Simulation summary

Within r²SCAN+SOC, Pd incorporated on the Au sublattice in Ti6PtAu (Pm-3) (1 in 4) is found to have a mean density of states in a window of roughly ±0.4 eV centred on EF of 1.116 states/eV per atom.
FeCo2 (R3m) was studied in mBEEF, where its mean density of states in a window of roughly ±0.4 eV centred on EF equals 0.674 states/eV per atom, its spin polarization P close to the Fermi level equals -62.03 % and its maximum local spin moment equals 3.045 μB.
Within PBEsol, Ni incorporated on the Pt sublattice (6-fold site) in La3Pt4Ga4 (C2/m) (1 in 12) is found to have a mean density of states in a window of roughly ±0.4 eV centred on EF of 0.493 states/eV per atom.
Within MS0, Pb incorporated on the Ga sublattice (site 2 of 2) in Ag12Ga3Sn (P4/mmm) (1 in 6) is found to have a mean density of states in a window of roughly ±0.4 eV centred on EF of 0.301 states/eV per atom.
Pb incorporated on the Al sublattice (next to 6 Al and 6 Ga) in Ga2Al3 (R-3m) (1 in 21) was studied in HSEsol, where its mean density of states in a window of roughly ±0.4 eV centred on EF equals 0.326 states/eV per atom.
A neutral native Zn interstitial in Sr3Zn8Ga3 (P-1) (28-atom cell) was studied in vdW-DF-cx, where its mean density of states in a window of roughly ±0.4 eV centred on EF equals 0.392 states/eV per atom.
Within r²SCAN+rVV10, Zn incorporated on the Cu sublattice in V4AuCuC2 (P-6m2) (1 in 4) is found to have a mean density of states in a window of roughly ±0.4 eV centred on EF of 0.630 states/eV per atom.
Within rev-vdW-DF2, Ga substituting for B in Sc2Rh5CuB2 (P4/mbm) (1 in 8) is found to have a mean density of states in a window of roughly ±0.4 eV centred on EF of 0.508 states/eV per atom.
Fe substituting for Co in NbCoAl5 (P4/mmm) (1 in 4) was studied in HSE06, where its mean density of states in a window of roughly ±0.4 eV centred on EF equals 0.368 states/eV per atom.
A neutral Sc-on-Sn antisite (next to 4 Sc and 8 Sn) in LaScSn6 (P4/mmm) (32-atom cell) was studied in r2SCAN, where its mean density of states in a window of roughly ±0.4 eV centred on EF equals 0.542 states/eV per atom.
Within PBEsol, a neutral Pd vacancy (site 4 of 4) in ZrPd9Sb2 (P4/mmm) (24-atom cell) is found to have a mean density of states in a window of roughly ±0.4 eV centred on EF of 0.489 states/eV per atom.
Within AM05, Mg3La3AuIn2 (P31m) is found to have a mean density of states in a window of roughly ±0.4 eV centred on EF of 0.861 states/eV per atom.
Within r2SCAN, HfNb7Al2C6 (P3m1) is found to have a mean density of states in a window of roughly ±0.4 eV centred on EF of 0.239 states/eV per atom.
A neutral I vacancy (site 1 of 2) in Cs2NbClI5 (I4mm) (36-atom cell) was studied in r²SCAN+SOC, where its mean density of states in a window of roughly ±0.4 eV centred on EF equals 0.759 states/eV per atom.
Within PBEsol, a neutral Zn-on-Pd antisite (site 3 of 3) in Ba2Pd4Zn3Ga (P-4m2) (30-atom cell) is found to have a mean density of states in a window of roughly ±0.4 eV centred on EF of 0.457 states/eV per atom.
A substitutional Ba dopant in niobium (6.25% Ba) was studied in r²SCAN+SOC, where its mean density of states in a window of roughly ±0.4 eV centred on EF equals 1.256 states/eV per atom.
Ti incorporated on the Mo sublattice (next to 7 Mo, 6 Nb and 1 V) in NbVMo3 (C2/c) (1 in 18) was studied in r2SCAN, where its mean density of states in a window of roughly ±0.4 eV centred on EF equals 0.698 states/eV per atom.
A neutral W-on-Nb antisite in NbWRuCo5 (Pmm2) (32-atom cell) was studied in HSE06, where its mean density of states in a window of roughly ±0.4 eV centred on EF equals 0.409 states/eV per atom.
A neutral Co vacancy (5-fold site) in Y2Co3ZnGe4 (P-4m2) (30-atom cell) was studied in r2SCAN, where its mean density of states in a window of roughly ±0.4 eV centred on EF equals 0.511 states/eV per atom, its spin polarization P close to the Fermi level equals -10.33 %, its total spin magnetic moment of the cell equals 4.05 μB and its maximum local spin moment equals 1.663 μB.
Te incorporated on the Ir sublattice in Ba2IrO4 (I4/mmm) (1 in 5) was studied in optB86b-vdW, where its mean density of states in a window of roughly ±0.4 eV centred on EF equals 0.389 states/eV per atom.
Within PBEsol+D3(BJ), a neutral native Ag interstitial in CaAgZnSi2 (I-4m2) (25-atom cell) is found to have a mean density of states in a window of roughly ±0.4 eV centred on EF of 0.185 states/eV per atom.
Within LDA, shandite Co3Sn2Se2 is found to have a mean density of states in a window of roughly ±0.4 eV centred on EF of 0.852 states/eV per atom, a spin polarization P close to the Fermi level of -0.85 % and a maximum local spin moment of 0.226 μB.
4Hb-TaS2 (P63/mmc) was studied in optB88-vdW, where its mean density of states in a window of roughly ±0.4 eV centred on EF equals 0.535 states/eV per atom.
Within BEEF-vdW, LaY2Fe8Ni (R3m) (remark: doubtful: the average over energy may be far from the value at the Fermi level itself, and can even change the other way) is found to have a mean density of states in a window of roughly ±0.4 eV centred on EF of 1.003 states/eV per atom.
Within r2SCAN, a neutral Ni vacancy (site 2 of 5) in NbNi14Zn (P4/mmm) (32-atom cell) is found to have a mean density of states in a window of roughly ±0.4 eV centred on EF of 0.921 states/eV per atom, a spin polarization P close to the Fermi level of -63.84 %, a total spin magnetic moment of the cell of 13.68 μB and a maximum local spin moment of 0.982 μB.
Within optB88-vdW, Zn incorporated on the Ir sublattice in Cr3Ir (Pm-3n) (1 in 8) is found to have a mean density of states in a window of roughly ±0.4 eV centred on EF of 1.315 states/eV per atom.
A neutral W vacancy (site 3 of 3) in W7Mo5 (Cmmm) (24-atom cell) was studied in r²SCAN-L, where its mean density of states in a window of roughly ±0.4 eV centred on EF equals 0.599 states/eV per atom.
Within PBEsol, Ca3Mg3In8 (C2/m) is found to have a mean density of states in a window of roughly ±0.4 eV centred on EF of 0.355 states/eV per atom.
A neutral Zn-on-Cu antisite (site 2 of 3) in Ca2Cu4ZnSi3 (P-4m2) (30-atom cell) was studied in LDA, where its mean density of states in a window of roughly ±0.4 eV centred on EF equals 0.384 states/eV per atom.
A neutral Ta vacancy (11-fold site) in a sheet of Ta2Te3 (30-atom cell) was studied in LDA, where its mean density of states in a window of roughly ±0.4 eV centred on EF equals 0.433 states/eV per atom.
Zr3TiMo2N6 (C2/m) was studied in HSE06, where its mean density of states in a window of roughly ±0.4 eV centred on EF equals 0.277 states/eV per atom.
Mo incorporated on the Pt sublattice in L10 NiPt (P4/mmm) (1 in 16) was studied in BEEF-vdW, where its mean density of states in a window of roughly ±0.4 eV centred on EF equals 1.433 states/eV per atom, its spin polarization P close to the Fermi level equals -28.14 %, its total spin magnetic moment of the cell equals 11.22 μB and its maximum local spin moment equals 0.588 μB.